r2SCAN+rVV10 with HSE06 band edges run on CeO2(111) grown on CaF2(111) finished: hole barrier from CeO2 into CaF2 = 2.48 eV, electron barrier from CaF2 into CeO2 = -3.53 eV
r2SCAN+rVV10 run on ZnF2(100)/HfSe2(0001) stack finished: ideal work of separation = 0.244 J/m2, shortest interatomic distance across the interface = 3.06 Å, interfacial dipole shift = 0.282 eV